Calculated properties

Within hybrid DFT (HSE06), MgMn₄O₈ (Imm2, no. 44) is found to have a net spin moment of 0.00 Bohr magnetons per atom.

Within DFT (r2SCAN), Sc₅BSe₄ (I4/m, no. 87) is found to have a theoretical density of 4.70 g/cm^3, a formation energy with respect to competing phases of 26 meV/atom, a cohesive energy of 5.27 eV per atom and a N(EF) of 0.38 per eV per atom.

A (211) slab of Ta₄Ni₂N (Fd3̄m, no. 227) (no spin) was studied in DFT (r2SCAN), where its specific surface energy equals 3.01 J/m^2.

Within G0W0 from r²SCAN (with r²SCAN's spin-orbit coupling added), InSiSe₃ (P3̄1m, no. 162) is found to have a calculated lowest direct energy gap at the G0W0 level including spin–orbit interaction of 2.05 eV and a calculated G0W0+SOC direct–fundamental gap difference of 0.37 eV.

Within DFT (r2SCAN), a neutral N vacancy in BaTiN2 (P4/nmm) is found to have a change in net magnetic moment per vacancy of 0.00 Bohr magnetons.

Within DFT (r2SCAN), Ta3C (C2/m) is found to have an atomic volume of 15.0 Å³/atom.

Within DFT (r2SCAN), interstitial Al in V5SiC2 (I4/mcm) (remark: with one C atom pushed out of its site) is found to have an insertion voltage for a single Al atom of -1.49 V and a ΔV_rel(Al_i) of 16.9 Å^3.

BaW2TeO9 (P21) was studied in DFT (r2SCAN), where its calculated electronic band gap equals 3.68 eV.